Calculations on gaseous LaCp2(SiH3) (name: bis(cyclopentadienyl)(silyl)lanthanum) with ωB97X-D3(BJ) yield a La partial atomic charge (Hirshfeld) of 0.65 e, a Hirshfeld group charge q(Cp) per ligand of -0.14 e and a Hirshfeld (stockholder) charge q on the silyl ligand of -0.36 e.